Simulation summary

4H-SiC (P63mc) with Ge on 2.78% of the C sites (1.3×10²¹ cm⁻³), periodic array of neutral dopants, site beside 4 Si (quasi-cubic), at the undoped r2SCAN lattice, site symmetry 3m, no spin-orbit coupling
functional: r2SCAN
remark: not checked against measurements; another form is close in energy, and other methods may prefer it
number of itinerant carriers in the host bands per dopant: 0.00

InAs (F-43m) with Ga on 6.25% of the In sites (1.1×10²¹ cm⁻³), periodic array of neutral dopants, at the undoped r2SCAN+rVV10 lattice, no spin-orbit coupling
functional: LAK on r2SCAN geometries
remark: not checked against measurements
number of itinerant carriers in the host bands per dopant: 0.00

SiGe (F-43m) at a substitutional C doping level of 7.3×10²⁰ cm⁻³ (Si-site dopant fraction x = 3.12%), ordered alloy supercell, periodic charge-neutral doping, pristine r2SCAN lattice constants, SOC not included
functional: r2SCAN
remark: not checked against measurements
number of itinerant carriers in the host bands per dopant: 0.00

R3m InGaZnO₄ with 25% of the In atoms replaced by Ti (3.1×10²¹ cm⁻³), layered Ga/Zn ordering, periodically repeated neutral impurities, r2SCAN lattice of the pure host crystal, spin-orbit coupling not included
functional: HSE06 on r2SCAN geometries
remark: not checked against measurements; one dopant per cell can't show mixed charge states
number of itinerant carriers in the host bands per dopant: 0.00

C2/m β-Ga₂O₃ with 5.56% S-for-O substitution (3.2×10²¹ dopants per cm³), periodic array of neutral dopants, site beside 3 Ga (1 of them tetrahedral), at the undoped r2SCAN lattice, no spin-orbit coupling
functional: LAK on r2SCAN geometries
remark: not checked against measurements
number of itinerant carriers in the host bands per dopant: 0.00

R3m InGaZnO₄ with 6.25% of the O atoms replaced by Se (3.1×10²¹ cm⁻³), crystal with Ga and Zn in separate layers, periodic array of neutral dopants, site beside 1 Ga and 3 Zn, at the undoped r2SCAN lattice, site symmetry 3m, no spin-orbit coupling
functional: LAK on r2SCAN geometries
remark: not checked against measurements; another form is close in energy, and other methods may prefer it
number of itinerant carriers in the host bands per dopant: 0.00

C2/m β-Ga₂O₃ with 2.78% Se-for-O substitution (1.6×10²¹ dopants per cm³), periodic array of neutral dopants, site beside 3 Ga (1 of them tetrahedral), at the undoped r2SCAN lattice, no spin-orbit coupling
functional: LAK on r2SCAN geometries
remark: not checked against measurements
number of itinerant carriers in the host bands per dopant: 0.00

R3m-structured InGaZnO₄ with 7.7×10²⁰ Al atoms per cubic centimeter in place of 6.25% of its In atoms, layered Ga/Zn ordering, periodically repeated neutral impurities, r2SCAN lattice of the pure host crystal, spin-orbit coupling not included
functional: LAK on r2SCAN geometries
remark: not checked against measurements
number of itinerant carriers in the host bands per dopant: 0.00

3C-SiC (F-43m) at a substitutional N doping level of 4.5×10²⁰/cm³ (0.926% of Si sites), non-SOC calculation, ordered array of charge-neutral dopants, undoped r2SCAN cell parameters, dopant point group 3m
functional: TASK on r2SCAN geometries
remark: not checked against measurements; one dopant per cell can't show mixed charge states
number of itinerant carriers in the host bands per dopant: 0.00

GaN (space group P63mc) doped with 2.7×10²¹ cm⁻³ Ge (6.25% of the N sublattice), periodically repeated neutral dopants, lattice constants fixed at the undoped r2SCAN values, no SOC
functional: r2SCAN
remark: not checked against measurements; one dopant per cell can't show mixed charge states
number of itinerant carriers in the host bands per dopant: 0.00

β-Ga2O3 (C2/m) with Sb on 1.67% of the Ga sites (6.3×10²⁰ cm⁻³), periodic array of neutral dopants, site beside 6 O, at the undoped r2SCAN lattice, site symmetry m, no spin-orbit coupling
functional: LAK on r2SCAN geometries
remark: not checked against measurements; another form is close in energy, and other methods may prefer it; one dopant per cell can't show mixed charge states
number of itinerant carriers in the host bands per dopant: 0.00

R3m-structured InGaZnO₄ with 7.7×10²⁰ Al atoms per cubic centimeter in place of 6.25% of its Ga atoms, layered Ga/Zn ordering, periodically repeated neutral impurities, r2SCAN lattice of the pure host crystal, spin-orbit coupling not included
functional: r2SCAN
remark: not checked against measurements
number of itinerant carriers in the host bands per dopant: 0.00